DFT-PBEsol gives Ba3In4O9 (R32, No. 155) a mean electron effective mass of 0.27 electron masses.
DFT (LDA) gives GaAl5P4As2 (Cm) (+1% biaxial strain in the (001) plane) a volume of 21.0 Å³ per atom.
DFT-PBEsol predicts that Ba4BiTe2Br (I4/mmm, No. 139) has a theoretical smallest direct gap of 0.393 eV.
MACE-MPA-0 (machine-learned potential) predicts that In4AsPSb2 (I-4, No. 82) (+1.5% shear strain between [001] and [110]) has an energy relative to the unstrained cell of 0.596 meV/atom and a shear stress of 0.401 GPa.
DFT-PBEsol gives ZrFeC2 (P4/nmm, No. 129) a density of states within about 0.2 eV of the Fermi level of 0.373 states/eV per atom, a shear modulus (Hill average) of 131.7 GPa, a Young's modulus (Hill average) of 340.0 GPa, an elastic constant C11 of 437.2 GPa, an elastic constant C12 of 165.8 GPa and an elastic constant C13 of 176.3 GPa.
LAK gives NaLi2MoO4 (I-4, No. 82) a net magnetic moment of 0.12 μB per atom.
DFT-PBEsol gives Ag2AuSb4 (C2/m) (+1% biaxial strain in the (001) plane) a density of states within about 0.2 eV of the Fermi level of 0.463 states/eV per atom, an energy relative to the unstrained cell of 1.128 meV/atom and a mean in-plane stress, positive in tension of 0.876 GPa.
DFT (r2SCAN) predicts that HfNb3O8 (R-3m, No. 166) has a formation energy of -2.83 eV per atom.
r²SCAN+rVV10 predicts that NiSb4Te7 (P-3m1) has a volume of 30.0 Å³ per atom.
r²SCAN+D3(BJ) gives SnPt4S10 (C2/m) (at 6 GPa) a lattice constant a of 20.68 Å, a lattice constant b of 3.557 Å, a lattice constant c of 7.783 Å, a density of 7.808 g/cm³, a mean distance to the nearest neighbour of 2.382 Å and a shortest distance from S to its first shell of neighbours of 2.370 Å.
hybrid DFT (HSE06) gives LiOsBr6 (R-3m, No. 166) (at 1 GPa) a theoretical band gap of 0.94 eV.
rev-vdW-DF2 gives Zr2TiSnS8 (P-3m1, No. 164) a volume of 21.7 Å³ per atom.